Computed values

Crystal  Case  Functional  Remark  ΔE_seg (reference: most stable solute site in bulk Cu, negative = segregation favored) [eV]
interphase-boundary diffusion of Zn along coincidence-matched Cu(111)/Ta-terminated WC-prototype TaN(0001)  coincidence-site match of 4:3 surface cells, θ = 30°, TaN strain -0.6%, -0.6%  RPBE  the same calculation in r2SCAN missed its lab check; an idealized interface  -0.05
C diffusion along the Σ7 (111) twist grain boundary in fcc Cu  -  r2SCAN  this method missed its lab check  -0.58
Ag diffusion along the coincidence interface of Cu(111) with bcc Ta(110)  matched at 14:10 surface cells, rotated by 10.2°, Ta strained by 3.1% and -2.7%  r2SCAN  this method missed its lab check; an idealized interface  -0.17